Computed values

ordered CdS0.5Se0.5 [No. 156] was studied in r2SCAN, where its volume equals 27.2 A^3/atom.
CaSrSn2O6 [P4/mmm] was studied in PBE, where its conduction-band effective mass equals 0.19 m₀.